{"compound": "LaMnSbO₆", "space_group": "P312", "system": "+2% (0001) biaxial strain, out-of-plane dimension fixed", "method": "HSE06", "calculated energy band gap [eV]": 3.86}